Computed values

formula & method & remark & result \\
\hline
junction between ZnS$_{0.875}$Te$_{0.125}$ and Hg$_{0.1875}$Cd$_{0.5}$Mg$_{0.3125}$S (substrate: GaAs(001)) & HSE06 + spin-orbit coupling & - & conduction band offset E$_{c}$(Hg$_{0.1875}$Cd$_{0.5}$Mg$_{0.3125}$S) − E$_{c}$(ZnS$_{0.875}$Te$_{0.125}$) -0.829 eV; valence band offset E$_{v}$(ZnS$_{0.875}$Te$_{0.125}$) − E$_{v}$(Hg$_{0.1875}$Cd$_{0.5}$Mg$_{0.3125}$S) 0.666 eV; calculated E$_{g}$(ZnS$_{0.875}$Te$_{0.125}$) 2.439 eV; calculated E$_{g}$(Hg$_{0.1875}$Cd$_{0.5}$Mg$_{0.3125}$S) 2.276 eV \\
tetragonal GeO$_{2}$ (110)/cubic RuSe$_{2}$ (100) junction & r2SCAN+rVV10 with HSE06 band edges & - & valence band offset E$_{v}$(GeO$_{2}$) − E$_{v}$(RuSe$_{2}$) -1.66 eV; conduction band offset E$_{c}$(GeO$_{2}$) − E$_{c}$(RuSe$_{2}$) 0.86 eV \\
FeB-type TiB (001)/antiferroelectric PbZrO$_{3}$ (001) & r2SCAN+rVV10 & - & shortest film–substrate distance 1.51 Å; interfacial dipole energy 1.28 eV \\
Al on AlP(110) & r2SCAN & - & interfacial energy γ 1.22 J m⁻² \\
cubic antiperovskite Na$_{3}$OCl (110)/t-ZrO$_{2}$ (100) & r2SCAN+rVV10 & - & ideal work of separation (W$_{sep}$) 1.68 J m⁻²; shortest film–substrate distance 2.08 Å; interfacial dipole energy -3.59 eV \\
junction between In$_{0.4375}$Ga$_{0.5625}$As$_{0.125}$P$_{0.875}$ and GaAs (substrate: GaAs(001)) & HSE06 + spin-orbit coupling & - & conduction band offset E$_{c}$(GaAs) − E$_{c}$(In$_{0.4375}$Ga$_{0.5625}$As$_{0.125}$P$_{0.875}$) -0.140 eV; valence band offset E$_{v}$(In$_{0.4375}$Ga$_{0.5625}$As$_{0.125}$P$_{0.875}$) − E$_{v}$(GaAs) -0.368 eV; calculated E$_{g}$(In$_{0.4375}$Ga$_{0.5625}$As$_{0.125}$P$_{0.875}$) 1.812 eV; calculated E$_{g}$(GaAs) 1.304 eV \\
a-Sn$_{2}$Ta$_{2}$O$_{9}$/GaN & dielectric-dependent PBE0 & a learned potential made the glass & calculated electronic band gap of the insulating layer 4.575 eV \\
tetragonal AgGaS$_{2}$ (101)/tetragonal ZnSiAs$_{2}$ (101) junction & r2SCAN+rVV10 with HSE06 band edges & this method missed its lab check & valence band offset E$_{v}$(AgGaS$_{2}$) − E$_{v}$(ZnSiAs$_{2}$) -1.48 eV; conduction band offset E$_{c}$(AgGaS$_{2}$) − E$_{c}$(ZnSiAs$_{2}$) -0.90 eV \\
TiO$_{2}$ (110) [P4$_{2}$/mnm]/cubic ScPtSb (110) junction & r2SCAN+rVV10 with HSE06 band edges & - & valence band offset E$_{v}$(TiO$_{2}$) − E$_{v}$(ScPtSb) -3.35 eV; conduction band offset E$_{c}$(TiO$_{2}$) − E$_{c}$(ScPtSb) -0.75 eV \\
Ni$_{2}$B deposited on Si (111) & r2SCAN with HSE06 band edges & this method failed its lab check & n-type Schottky barrier 0.52 eV; p-type Schottky barrier 0.60 eV \\
junction between Al$_{0.5}$Ga$_{0.5}$As$_{0.625}$Sb$_{0.375}$ and Al$_{0.0625}$Ga$_{0.9375}$As$_{0.375}$Sb$_{0.625}$ (substrate: InP(001)) & HSE06 + spin-orbit coupling & - & conduction band offset E$_{c}$(Al$_{0.0625}$Ga$_{0.9375}$As$_{0.375}$Sb$_{0.625}$) − E$_{c}$(Al$_{0.5}$Ga$_{0.5}$As$_{0.625}$Sb$_{0.375}$) -0.270 eV; valence band offset E$_{v}$(Al$_{0.5}$Ga$_{0.5}$As$_{0.625}$Sb$_{0.375}$) − E$_{v}$(Al$_{0.0625}$Ga$_{0.9375}$As$_{0.375}$Sb$_{0.625}$) -0.405 eV; calculated E$_{g}$(Al$_{0.5}$Ga$_{0.5}$As$_{0.625}$Sb$_{0.375}$) 1.388 eV; calculated E$_{g}$(Al$_{0.0625}$Ga$_{0.9375}$As$_{0.375}$Sb$_{0.625}$) 0.713 eV \\
La3Sn7 on BAs(001) & r2SCAN with HSE06 band edges & this method failed its lab check & n-type Schottky barrier 1.18 eV; p-type Schottky barrier 0.58 eV \\
P3121 B2O3(01-11) on F-43m InP(110) & r2SCAN+rVV10 & - & ideal work of separation (W$_{sep}$) 0.24 J m⁻²; shortest film–substrate distance 2.17 Å; interfacial dipole energy 0.19 eV \\
cubic LuS (100) contact on zircon-type TaBO$_{4}$ (110) & r2SCAN+rVV10 with HSE06 band edges & this method failed a lab check: a barrier's change between two metals on one substrate & n-type Schottky barrier 0.68 eV; p-type Schottky barrier 4.62 eV \\
junction between GaAs and In$_{0.0625}$Al$_{0.25}$Ga$_{0.6875}$As (substrate: GaAs(001)) & HSE06 + spin-orbit coupling & - & conduction band offset E$_{c}$(In$_{0.0625}$Al$_{0.25}$Ga$_{0.6875}$As) − E$_{c}$(GaAs) 0.134 eV; valence band offset E$_{v}$(GaAs) − E$_{v}$(In$_{0.0625}$Al$_{0.25}$Ga$_{0.6875}$As) 0.109 eV; calculated E$_{g}$(GaAs) 1.304 eV; calculated E$_{g}$(In$_{0.0625}$Al$_{0.25}$Ga$_{0.6875}$As) 1.548 eV \\
orthorhombic LaRhO$_{3}$ (100)/cubic AlP (110) & r2SCAN+rVV10 & - & ideal work of separation (W$_{sep}$) 2.50 J m⁻²; shortest film–substrate distance 1.78 Å; interfacial dipole energy -0.76 eV \\
P63/mmc Ru(10-11) on Fm-3m ScS(100) & r2SCAN+rVV10 & - & ideal work of separation (W$_{sep}$) 2.81 J m⁻²; shortest film–substrate distance 2.44 Å; ΔΦ (Ru relative to ScS) 2.26 eV \\
tetragonal FePd (100)/t-HfO$_{2}$ (100) & r2SCAN+rVV10 & - & shortest film–substrate distance 1.96 Å; interfacial dipole energy 1.11 eV \\
cubic LaMg$_{2}$ (111) contact on grossite CaAl$_{4}$O$_{7}$ (100) & r2SCAN+rVV10 with HSE06 band edges & this method failed a lab check: a barrier's change between two metals on one substrate & n-type Schottky barrier 0.67 eV; p-type Schottky barrier 5.21 eV \\
NiSb/a-ZrO$_{2}$ gate stack & r2SCAN & a learned potential made the glass & vacuum WF of the gate electrode with the dielectric removed 4.526 eV; unrelaxed work of separation 0.197 J m⁻² \\
orthorhombic Ni$_{3}$B (001)/rhombohedral NaHoS$_{2}$ (0001) & r2SCAN+rVV10 & this method failed a lab check: work of separation & ideal work of separation (W$_{sep}$) 0.94 J m⁻² \\
tetragonal MgSiAs$_{2}$ (110)/tetragonal ZnSiAs$_{2}$ (110) junction & HSE06 & this method missed its lab check & valence band offset E$_{v}$(MgSiAs$_{2}$) − E$_{v}$(ZnSiAs$_{2}$) -0.39 eV; conduction band offset E$_{c}$(MgSiAs$_{2}$) − E$_{c}$(ZnSiAs$_{2}$) -0.34 eV \\
hexagonal Tc (10$\bar{1}$0)/orthorhombic SrBi$_{2}$Ta$_{2}$O$_{9}$ (110) & r2SCAN+rVV10 & this method failed a lab check: work of separation & ideal work of separation (W$_{sep}$) 1.98 J m⁻² \\
orthorhombic perovskite-structured LaScO$_{3}$ (100) covered by Co (0001) & r2SCAN+rVV10 & - & interfacial distance 1.64 Å \\